r2SCAN gives CuF<sub>3</sub> (copper fluoride) [P6<sub>3</sub>22] ((10-10) biaxial strain, ε<sub>∥</sub> = -3%, ε<sub>⊥</sub> = 0) an average distance from each atom to its closest neighbor of 1.853 Å, a shortest center-to-vertex distance in the F coordination polyhedron of 1.849 Å and a longest F–X distance (X = first-shell neighbor) of 1.867 Å.

HSE06 predicts that AgLiHgSiS<sub>4</sub> [I-4] (fixed AgLiHgSiSe<sub>4</sub> cell) has an average distance from each atom to its closest neighbor of 2.361 Å and a mean distance d<sub>avg</sub> of the 4 nearest atoms from the S site of 2.549 Å.

r2SCAN predicts that NbAs (niobium arsenide) [I4<sub>1</sub>md] (+3.6% [100]/[001] shear strain) has an average distance from each atom to its closest neighbor of 2.610 Å, a shortest center-to-vertex distance in the As coordination polyhedron of 2.597 Å and a longest As–X distance (X = first-shell neighbor) of 2.653 Å.

r2SCAN predicts that NaTlSe<sub>2</sub> (sodium thallium selenide) [R3m] (fixed NaInSe<sub>2</sub> cell) has an average distance from each atom to its closest neighbor of 2.864 Å and a mean distance d<sub>avg</sub> of the 6 nearest atoms from the Tl site of 2.823 Å.

r2SCAN predicts that MoPd4 [I4/m] (+3% biaxial strain in the (001) plane, other dimensions held) has an average distance from each atom to its closest neighbor of 2.755 Å, a shortest center-to-vertex distance in the Pd coordination polyhedron of 2.754 Å and a longest Pd–X distance (X = first-shell neighbor) of 2.961 Å.

HSE06 gives RaAuSF [P4/nmm] (fixed RaAgSF cell) an average distance from each atom to its closest neighbor of 2.710 Å and a mean distance d<sub>avg</sub> of the 4 nearest atoms from the Au site of 2.694 Å.

r2SCAN gives Ba<sub>2</sub>ZrTiO<sub>6</sub> (barium zirconium titanium oxide) [Fm-3m] ([111] axis strained by +1.5%, remaining dimensions unchanged) an average distance from each atom to its closest neighbor of 2.190 Å, a shortest center-to-vertex distance in the Zr coordination polyhedron of 2.118 Å and a longest Zr–X distance (X = first-shell neighbor) of 2.118 Å.

HSE06 predicts that GeC [P4<sub>2</sub>/mnm] (fixed SiC cell) has an average distance from each atom to its closest neighbor of 1.850 Å and a mean distance d<sub>avg</sub> of the 4 nearest atoms from the Ge site of 1.881 Å.

PBEsol predicts that the V-Pb compound V<sub>3</sub>Pb [Cmcm] (fixed Ti<sub>3</sub>Pb cell) (remark: doubtful) has an average distance from each atom to its closest neighbor of 2.510 Å.

r2SCAN predicts that Cu3Au-type VIr<sub>3</sub> ([001] axis strained by +3%, remaining dimensions unchanged) has an average distance from each atom to its closest neighbor of 2.694 Å, a shortest center-to-vertex distance in the Ir coordination polyhedron of 2.694 Å and a longest Ir–X distance (X = first-shell neighbor) of 2.734 Å.

r2SCAN predicts that CsAgMgTe<sub>2</sub> (cesium silver magnesium telluride) [I-4m2] ([100] axis strained by +3%, remaining dimensions unchanged) has an average distance from each atom to its closest neighbor of 3.099 Å, a shortest center-to-vertex distance in the Te coordination polyhedron of 2.861 Å and a longest Te–X distance (X = first-shell neighbor) of 2.891 Å.

r2SCAN predicts that Ag<sub>3</sub>GaP<sub>2</sub>O<sub>8</sub> [C2/m] (fixed Na<sub>3</sub>GaP<sub>2</sub>O<sub>8</sub> cell) has an average distance from each atom to its closest neighbor of 1.711 Å and a first-shell ⟨d⟩ at the Ag site of 2.430 Å.

HSE06+D3 gives MgGeO3 [P21/m] (+3.6% biaxial strain in the (001) plane, other dimensions held) an average distance from each atom to its closest neighbor of 1.808 Å, a shortest center-to-vertex distance in the O coordination polyhedron of 1.732 Å and a longest O–X distance (X = first-shell neighbor) of 1.796 Å.

r2SCAN predicts that YNaOS [R-3m] (on the lattice of YAgOS) has an average distance from each atom to its closest neighbor of 2.386 Å and a mean distance d<sub>avg</sub> of the 7 nearest atoms from the Na site of 2.744 Å.

HSE06 predicts that KNa<sub>2</sub>Au<sub>3</sub>P<sub>2</sub> (potassium sodium gold phosphide) [R-3m] (+3% [1-100]/[0001] shear strain) has an average distance from each atom to its closest neighbor of 2.667 Å, a shortest center-to-vertex distance in the K coordination polyhedron of 3.523 Å and a longest K–X distance (X = first-shell neighbor) of 3.753 Å.

HSE06 gives Sr4Ta2O9 [P63/m] (on the lattice of Ca4Ta2O9) an average distance from each atom to its closest neighbor of 2.043 Å and a first-shell ⟨d⟩ at the Sr site of 2.414 Å.